| Formula | System | Method | Remark | Core-level W 4f7/2 binding energy (from the Fermi level, calibrated to one measured line) [eV] | Core-level W 4f7/2 binding-energy shift (relative to the substrate's own line) [eV] | Initial-state part of the W 4f7/2 shift (relative to the substrate's own line) [eV] | Final-state (screening) part of the W 4f7/2 shift (relative to the substrate's own line) [eV] |
|---|---|---|---|---|---|---|---|
| clean (110) surface of tungsten | surface W atom (bonded to 10 W, and to Hf of the adsorbate; 0.2 Å below the adsorbate-free surface's top heavy atom) beside intact adsorbed HfBr4, coverage 0.88 per nm² | r2SCAN ΔSCF on r2SCAN+rVV10 geometries | its lab check passed, but had no case like this; at best metastable, as a reacted form is lower | 30.53 | -0.86 | -0.83 | -0.03 |